First-principles data

## (100) W<sub>2</sub>MoSi<sub>6</sub> surface (Fmmm), thickness t = 4.6 Å
DFT-r2SCAN results
remark: doubtful: it includes the strain energy of another functional's geometry
E<sub>surf</sub>: 2.36 J m⁻²

## (110) fcc Cu surface, thickness t = 6.2 Å
SevenNet-l3i5 (machine-learned potential) results
E<sub>surf</sub>: 1.59 J m⁻²
experiment: Cu (Fm-3m): mean surface energy 1.67 J/m² (near melting point)

## (010) MgZnO<sub>2</sub> surface (C2/m), thickness t = 4.5 Å
r²SCAN+D3(BJ) results
E<sub>surf</sub>: 2.47 J m⁻²

## GeSiO4 (Cc), (010) surface, 13.3 Å film
PET-MAD-S 1.6 (machine-learned potential) results
E<sub>surf</sub>: 1.26 J m⁻²

## (11-20) 2H-InAs surface, thickness t = 6.6 Å
PET-OMAD-S+D3(BJ) (machine-learned potential) results
E<sub>surf</sub>: 0.75 J m⁻²
experiment: InAs (F-43m): surface energy 0.43 J/m² (single crystal, (110) face, indentation)

## L12 AuCu3 (Pm-3m), (111) surface, 12.9 Å film
DFT-PBE results
remark: doubtful: it includes the strain energy of another functional's geometry
E<sub>surf</sub>: 1.07 J m⁻²

## antifluorite Be2B (Fm-3m), (111) surface, 7.9 Å film
r²SCAN+D3(BJ) results
remark: doubtful: it includes the strain energy of another functional's geometry
E<sub>surf</sub>: 2.04 J m⁻²

## (10-10) InGa<sub>2</sub>P<sub>3</sub> surface (P6<sub>3</sub>mc), thickness t = 3.4 Å
AM05 results
remark: doubtful: it includes the strain energy of another functional's geometry
E<sub>surf</sub>: 0.51 J m⁻²